When Ge in place of Si at the interface of C54-TiSi2(311) on Si(111) (1.3×10¹⁴ per cm²) is calculated with r2SCAN meta-GGA (remark: the contact is strongly strained; an idealized interface; this method failed its lab check), the energy of the substitutional solute deep inside the Si region, relative to the primary interface site is 0.07 eV, the energy change on moving the solute from the main interface site to a substitutional site in the 6th Si atomic layer is 0.06 eV, the energy at the substitutional site in the third Si atomic layer relative to the main interface site is 0.05 eV, the substitutional impurity energy in the second atomic plane of silicon, referenced to the principal interface site is 0.00 eV, the energy on the substitutional site in the first atomic layer of Si relative to the main interface site is 0.04 eV and the relative substitution energy, Si site, C54-TiSi2 bulk, vs. main interface site is 0.25 eV. We ran HSE06 hybrid DFT on O in place of As at the interface of Al0.25Ga0.75As on GaAs(001) (1.56×10¹⁴ per cm²) and found that its relative energy (As site in bulk-like GaAs vs. main interface site) is 0.53 eV, its site energy w.r.t. the main interface site (substituting for As, 1st Al0.25Ga0.75As atomic layer) is 0.00 eV and its relative energy (As site in bulk-like Al0.25Ga0.75As vs. main interface site) is 0.01 eV. We ran r2SCAN meta-GGA on C in place of Si at the interface of TiSi(010) on Si(110) (1.59×10¹⁴ per cm²) (remark: another sort of site lies lower; the contact is strongly strained; an idealized interface; this method failed its lab check) and found that its E_rel (Si site, TiSi atomic layer 2, main interface site = 0) is 0.00 eV, its E(interstitial in TiSi bulk) − E(main interface site) is 0.88 eV and its relative energy (Si site in bulk-like TiSi vs. main interface site) is 1.21 eV. We ran r2SCAN meta-GGA on Br as an interstitial at the interface of Si0.75Ge0.25 on Si(001) (1.69×10¹⁴ per cm²) (remark: the alloy is an ordered stand-in) and found that its ΔE (interstitial in Si bulk minus main interface site) is 0.18 eV, its energy of an interstitial at the interface relative to the main interface site is 0.00 eV and its E(interstitial in Si0.75Ge0.25 bulk) − E(main interface site) is -0.02 eV. When Ga in place of Ge at the interface of PdGe(001) on Ge(111) (1.2×10¹⁴ per cm²) is calculated with r2SCAN meta-GGA (remark: an idealized interface; this method failed its lab check), the relative energy (Ge site in bulk-like PdGe vs. main interface site) is 0.13 eV. When the Si0.75Ge0.25/Si(110) heterojunction with F incorporated interstitially at the interface (1.19×10¹⁴/cm²) is calculated with r2SCAN meta-GGA (remark: the alloy is an ordered stand-in), the ΔE (interstitial in Si bulk minus main interface site) is 0.04 eV, the energy of an interstitial at the interface relative to the main interface site is 0.00 eV and the E(interstitial in Si0.75Ge0.25 bulk) − E(main interface site) is 0.00 eV. When oxygen interstitial at the interface between CoSi2(001) and Si(001), sevenfold structure (1.69×10¹⁴/cm²) is calculated with r2SCAN meta-GGA (remark: another sort of site lies lower; the contact is strongly strained; a lone dopant may differ; an idealized interface; this method failed its lab check), the ΔE (interstitial in Si bulk minus main interface site) is 0.37 eV, the energy of an interstitial at the interface relative to the main interface site is 0.00 eV, the site energy w.r.t. the main interface site (substituting for Co, 1st CoSi2 atomic layer) is -0.11 eV, the relative energy (Co site in bulk-like CoSi2 vs. main interface site) is 1.67 eV and the E(interstitial in CoSi2 bulk) − E(main interface site) is 1.66 eV. When substitutional N at the SiO2/Si(001) interface, Si site, dimer model (1.69×10¹⁴/cm²) is calculated with r2SCAN meta-GGA (remark: another sort of site lies lower; energies inside the oxide are probably several eV too high; a lone dopant may differ; an idealized interface; this method failed its lab check), the ΔE (interstitial in Si bulk minus main interface site) is 0.93 eV, the energy of the substitutional solute deep inside the Si region, relative to the primary interface site is 1.11 eV, the energy change on moving the solute from the main interface site to a substitutional site in the 6th Si atomic layer is 1.08 eV, the energy at the substitutional site in the third Si atomic layer relative to the main interface site is 0.75 eV, the substitutional impurity energy in the second atomic plane of silicon, referenced to the principal interface site is 0.00 eV and the energy on the substitutional site in the first atomic layer of Si relative to the main interface site is 1.64 eV. We ran HSE06 hybrid DFT on C in place of Si at the interface of SiO2 on Si(001), graded model (1.69×10¹⁴ per cm²) (remark: energies inside the oxide are probably several eV too high; an idealized interface; this method failed its lab check) and found that its energy of the substitutional solute deep inside the Si region, relative to the primary interface site is 0.67 eV, its substitutional impurity energy in the second atomic plane of silicon, referenced to the principal interface site is 0.00 eV and its relative energy (Si site in bulk-like SiO2 vs. main interface site) is 5.55 eV. When B_Ge or B_Si at the interface between Si and the Si0.75Ge0.25(001) substrate (1.66×10¹⁴/cm²) is calculated with r2SCAN meta-GGA (remark: the alloy is an ordered stand-in), the energy on the substitutional site in the first atomic layer of Si relative to the main interface site is 0.04 eV, the substitutional impurity energy in the second atomic plane of silicon, referenced to the principal interface site is 0.04 eV and the energy of the substitutional solute deep inside the Si region, relative to the primary interface site is 0.09 eV. When Ge→Si substitution at the TiGe2(010)/Ge(001) junction interface (1.24×10¹⁴/cm²) is calculated with HSE06 hybrid DFT (remark: the contact is strongly strained; an idealized interface; the same calculation in r2SCAN failed its lab check), the energy of the substitutional solute deep inside the Ge region, relative to the primary interface site is 0.10 eV, the energy at the substitutional site in the third Ge atomic layer relative to the main interface site is 0.05 eV, the E_rel (Ge site, TiGe2 atomic layer 2, main interface site = 0) is 0.00 eV and the relative energy (Ge site in bulk-like TiGe2 vs. main interface site) is 0.04 eV. When Si→As substitution at the Er3Si5(11-21)/Si(001) junction interface (1.69×10¹⁴/cm²) is calculated with HSE06 hybrid DFT (remark: a lone dopant may differ; an idealized interface; the same calculation in r2SCAN failed its lab check), the energy of the substitutional solute deep inside the Si region, relative to the primary interface site is 1.39 eV, the energy at the substitutional site in the third Si atomic layer relative to the main interface site is 0.87 eV, the site energy w.r.t. the main interface site (substituting for Si, 1st Er3Si5 atomic layer) is 0.00 eV, the energy relative to the main interface site (Si site, third atomic layer of Er3Si5) is 0.00 eV and the relative energy (Si site in bulk-like Er3Si5 vs. main interface site) is 0.53 eV. When type-A NiSi2(111)/Si(111) contact with Zr dopant on the interfacial Ni site (1.95×10¹⁴/cm²) is calculated with r2SCAN meta-GGA (remark: another sort of site lies lower; an idealized interface; this method failed its lab check), the relative energy (Ni site in bulk-like NiSi2 vs. main interface site) is 0.98 eV. When Al in place of Si at the interface of Er3Si5(11-21) on Si(001) (1.69×10¹⁴ per cm²) is calculated with r2SCAN meta-GGA (remark: another sort of site lies lower; an idealized interface; this method failed its lab check), the energy of the substitutional solute deep inside the Si region, relative to the primary interface site is 1.03 eV, the energy at the substitutional site in the seventh Si atomic layer relative to the main interface site is 0.99 eV, the energy at the substitutional site in the third Si atomic layer relative to the main interface site is 0.74 eV, the energy on the substitutional site in the first atomic layer of Si relative to the main interface site is 0.16 eV, the E_rel (Si site, Er3Si5 atomic layer 2, main interface site = 0) is 0.27 eV and the energy relative to the main interface site (Si site, third atomic layer of Er3Si5) is 0.00 eV. We ran r2SCAN meta-GGA on Si→As substitution at the TiSi(001)/Si(111) junction interface (1.95×10¹⁴/cm²) (remark: the contact is strongly strained; an idealized interface; this method failed its lab check) and found that its energy of the substitutional solute deep inside the Si region, relative to the primary interface site is 1.10 eV, its energy change on moving the solute from the main interface site to a substitutional site in the 6th Si atomic layer is 1.06 eV, its energy at the substitutional site in the third Si atomic layer relative to the main interface site is 0.87 eV, its substitutional impurity energy in the second atomic plane of silicon, referenced to the principal interface site is 0.67 eV, its energy on the substitutional site in the first atomic layer of Si relative to the main interface site is 0.49 eV and its site energy w.r.t. the main interface site (substituting for Si, 1st TiSi atomic layer) is 0.00 eV. We ran r2SCAN meta-GGA on Pd-for-Ti substitution at the C49-TiSi2(131)//Si(111) interface (1.3×10¹⁴/cm²) (remark: another sort of site lies lower; a nearly equal site gives another shift; an idealized interface; this method failed its lab check) and found that its ΔE (interstitial in Si bulk minus main interface site) is 1.53 eV, its energy on the substitutional site in the first atomic layer of Si relative to the main interface site is -0.41 eV, its substitutional site energy on the Ti site in the first atomic layer of C49-TiSi2, relative to the main interface site is 0.00 eV, its site energy of the impurity at a bulk Si lattice site in C49-TiSi2 with respect to the main interface site is 0.50 eV and its site energy of the impurity at a bulk Ti lattice site in C49-TiSi2 with respect to the main interface site is 1.88 eV.